Simulation summary

formula & system & theory & remark & result \\
\hline
InGaZnO4 in the amorphous phase & Zn atom (neighbours O at 1.91, 2.01 and 2.03 Å; H at 1.67 Å; nearest metal Zn at 2.98 Å; 1.67 Å from the defect) at interstitial H (charge -1; as H on metal; nearest metals Zn at 1.7 Å, Zn at 1.7 Å, Zn at 2.6 Å, Zn at 2.8 Å and Zn at 3.3 Å) & LAK ΔSCF on r2SCAN geometries & not checked against measurements; a learned potential made the glass; usually not the lowest form at this charge; includes a lasting rearrangement of the glass; without the cell's charged background, about 0.2 eV higher per unit of positive charge & ΔEB(Zn 2p) with respect to the pristine-film Zn average -0.05 eV \\
a-Al2O3 on a-InGaZn4O7 & Zn atom (bonded to 5 O at 1.95 to 2.21 Å; 5.3 Å into the amorphous InGaZn4O7 from the interface) in a stack & HSE06 ΔSCF & atoms' shifts narrowly missed their lab check; one small model of the interface & EB − ⟨EB⟩ for Zn 2p (average taken inside the amorphous InGaZn4O7) -0.16 eV \\
a-InGaZnO (In:Ga:Zn = 1:3:6) & Zn atom (neighbours O at 2.01, 2.04, 2.05 and 2.33 Å; H at 1.64 Å; nearest metal Zn at 2.67 Å; 1.64 Å from the defect) at interstitial H (charge -1; as H on metal; nearest metals Zn at 1.6 Å, Zn at 1.7 Å, Zn at 2.7 Å, Zn at 3.0 Å and Zn at 3.0 Å) & r2SCAN ΔSCF & not checked against measurements; a learned potential made the glass; usually not the lowest form at this charge; without the cell's charged background, about 0.2 eV higher per unit of positive charge & ΔEB(Zn 2p) with respect to the pristine-film Zn average 0.38 eV \\
amorphous In-Ga-Zn oxide (In:Ga:Zn = 5:1:6) & Zn atom (neighbours O at 1.91, 1.94 and 2.01 Å; H at 1.68 Å; nearest metal Zn at 2.91 Å; 1.68 Å from the defect) at interstitial H (charge -1; as H on metal; nearest metals Zn at 1.7 Å, In at 2.0 Å, In at 2.8 Å, In at 3.0 Å and Zn at 3.1 Å) & r2SCAN ΔSCF & not checked against measurements; a learned potential made the glass; usually not the lowest form at this charge; without the cell's charged background, about 0.2 eV higher per unit of positive charge & ΔEB(Zn 2p) with respect to the pristine-film Zn average -0.05 eV \\
indium zinc oxide (amorphous, 2 In per 1 Zn) & Zn atom (neighbours O at 1.92, 1.99 and 2.07 Å; H at 1.61 Å; nearest metal Zn at 2.74 Å; 1.61 Å from the defect) at interstitial H (charge -1; as H on metal; nearest metals Zn at 1.6 Å, Zn at 1.7 Å, In at 3.0 Å, Zn at 3.3 Å and In at 3.4 Å) & r2SCAN ΔSCF & not checked against measurements; a learned potential made the glass; usually not the lowest form at this charge; without the cell's charged background, about 0.2 eV higher per unit of positive charge & ΔEB(Zn 2p) with respect to the pristine-film Zn average 0.07 eV \\
indium zinc oxide (amorphous, 1 In per 3 Zn) & Zn atom (neighbours O at 1.93, 1.94 and 2.04 Å; H at 1.59 Å; nearest metal Zn at 2.64 Å; 1.59 Å from the defect) at an O vacancy holding two H (charge 0; as two H on metals; the missing O was bonded to 2 In and 2 Zn; nearest metals Zn at 1.9 Å, Zn at 2.3 Å, In at 2.4 Å, In at 2.6 Å and Zn at 2.7 Å) & r2SCAN ΔSCF & not checked against measurements; a learned potential made the glass; includes a lasting rearrangement of the glass & ΔEB(Zn 2p) with respect to the pristine-film Zn average 0.18 eV \\
gallium zinc oxide (amorphous, 2 Ga per 1 Zn) & Zn atom (neighbours O at 1.92, 1.98 and 2.08 Å; H at 1.75 Å; nearest metal Zn at 2.95 Å; 1.75 Å from the defect) at an O vacancy holding one H (charge -1; as H on metal; the missing O was bonded to 2 Ga and 2 Zn; nearest metals Ga at 1.1 Å, Ga at 1.7 Å, Zn at 2.5 Å, Ga at 3.2 Å and Zn at 3.4 Å) & HSE06 ΔSCF on r2SCAN geometries & not checked against measurements; a learned potential made the glass; metals trap two of the electrons, and in HSE06 such forms are almost never as stable as charge +1; includes a lasting rearrangement of the glass; without the cell's charged background, about 0.2 eV higher per unit of positive charge & ΔEB(Zn 2p) with respect to the pristine-film Zn average 0.05 eV \\
zinc oxide & S_O–Li_i pair, charge +1, atom: Zn with 3 O at 1.90 to 2.03 Å, 1 S at 2.27 Å and 1 Li at 2.45 Å, 2.3 Å from the defect & r2SCAN ΔSCF & such values missed their lab check, which had only other elements & ΔEB(Zn 2p) relative to the perfect crystal 0.86 eV; initial-state contribution to the Zn 2p core-level shift relative to the perfect crystal 1.25 eV; final-state contribution to the Zn 2p core-level shift relative to the perfect crystal -0.39 eV \\
a-InGaZnO (In:Ga:Zn = 1:1:4) & Zn atom (with a share of the trapped electrons; neighbours O at 1.92, 1.98 and 2.05 Å; nearest metal In at 2.58 Å; 2.47 Å from the defect) at interstitial H (charge -1; as a hydroxyl; nearest metals Zn at 2.4 Å, Zn at 2.5 Å, Ga at 2.5 Å, Ga at 2.8 Å and In at 3.2 Å) & r2SCAN ΔSCF & not checked against measurements; a learned potential made the glass; it may ionize in a larger cell; metals trap two of the electrons, and in HSE06 such forms are almost never as stable as charge +1; includes a lasting rearrangement of the glass; without the cell's charged background, about 0.2 eV higher per unit of positive charge & ΔEB(Zn 2p) with respect to the pristine-film Zn average -0.18 eV \\
amorphous In-Ga-Zn oxide (In:Ga:Zn = 1:3:2) & Zn atom (neighbours O at 1.87, 1.97, 1.99 and 2.00 Å; nearest metal Zn at 3.08 Å; 2.41 Å from the defect) at interstitial H (charge +1; as a hydroxyl; nearest metals Zn at 2.4 Å, In at 2.4 Å, Zn at 2.5 Å, Zn at 2.7 Å and Zn at 2.7 Å) & r2SCAN ΔSCF & not checked against measurements; a learned potential made the glass; without the cell's charged background, about 0.2 eV higher per unit of positive charge & ΔEB(Zn 2p) with respect to the pristine-film Zn average -0.06 eV \\
a-HfO2 on a-In3GaZn2O8 & Zn atom (bonded to 4 O at 2.04 to 2.13 Å; 1.9 Å from the defect's centre; 1.6 Å into the amorphous In3GaZn2O8 from the interface) at an O vacancy (charge 0; 1.6 Å into the amorphous In3GaZn2O8 from the interface) in a stack & r2SCAN ΔSCF on HSE06 geometries & atoms' shifts narrowly missed their lab check; one small model of the interface & XPS binding-energy shift of Zn 2p from the same atom's defect-free value -0.13 eV \\
a-InGaZnO (In:Ga:Zn = 1:2:1) & Zn atom (neighbours O at 1.93, 1.99, 2.05 and 2.08 Å; nearest metal Ga at 2.88 Å; 2.45 Å from the defect) at interstitial H (charge +1; as a hydroxyl; nearest metals Ga at 2.4 Å, Ga at 2.4 Å, Zn at 2.4 Å, Ga at 2.7 Å and Zn at 2.8 Å) & LAK ΔSCF on r2SCAN geometries & not checked against measurements; a learned potential made the glass; without the cell's charged background, about 0.2 eV higher per unit of positive charge & ΔEB(Zn 2p) with respect to the pristine-film Zn average 0.25 eV \\
indium zinc oxide (amorphous, 1 In per 1 Zn) & Zn atom (neighbours O at 1.96, 1.97, 1.97 and 1.98 Å; nearest metal In at 2.94 Å; 2.2 Å from the defect) at an O vacancy (charge +2; the missing O was bonded to 2 In and 1 Zn; nearest metals In at 2.1 Å, Zn at 2.2 Å, In at 2.3 Å, Zn at 2.9 Å and In at 2.9 Å) & HSE06 ΔSCF on r2SCAN geometries & not checked against measurements; a learned potential made the glass; without the cell's charged background, about 0.2 eV higher per unit of positive charge & ΔEB(Zn 2p) with respect to the pristine-film Zn average 0.22 eV \\
a-InGaZnO (In:Ga:Zn = 2:2:1) & Zn atom (neighbours O at 1.87, 1.98, 2.02 and 2.03 Å; nearest metal Zn at 3.08 Å), defect-free, melt-quenched sample 1 & LAK ΔSCF on r2SCAN geometries & not checked against measurements; a learned potential made the glass & ΔEB(Zn 2p) with respect to the pristine-film Zn average 0.00 eV \\
a-InGaZnO (In:Ga:Zn = 2:1:1) & Zn atom (neighbours O at 1.89, 1.90, 1.95 and 1.98 Å; nearest metal Zn at 2.70 Å; 2.35 Å from the defect) at an O vacancy (charge +2; the missing O was bonded to 2 In and 1 Zn; nearest metals In at 2.2 Å, Zn at 2.4 Å, In at 2.4 Å, In at 3.1 Å and Zn at 3.2 Å) & LAK ΔSCF on r2SCAN geometries & not checked against measurements; a learned potential made the glass; without the cell's charged background, about 0.2 eV higher per unit of positive charge & ΔEB(Zn 2p) with respect to the pristine-film Zn average 0.10 eV \\
a-InGaZnO (In:Ga:Zn = 3:1:2) & Zn atom (neighbours O at 1.89, 2.03 and 2.08 Å; H at 1.63 Å; nearest metal Ga at 2.99 Å; 1.63 Å from the defect) at an O vacancy holding two H (charge 0; as two H on metals; the missing O was bonded to 1 In, 1 Ga and 2 Zn; nearest metals Zn at 1.9 Å, Ga at 1.9 Å, Zn at 2.2 Å, In at 2.8 Å and Ga at 3.4 Å) & HSE06 ΔSCF on r2SCAN geometries & not checked against measurements; a learned potential made the glass & ΔEB(Zn 2p) with respect to the pristine-film Zn average -0.05 eV \\